Formula, Symmetry, System, Method, Remark, Interatomic distance for the most elongated Al–Al neighbor pair under 32.5% tensile strain [Å]
Al (aluminum), Fm-3m, "stretched along [111] with all other stress components relaxed to a constant 4 GPa hydrostatic pressure, stress and strain in excess of their hydrostatic values", r²SCAN, past the first instability in r2SCAN, 3.385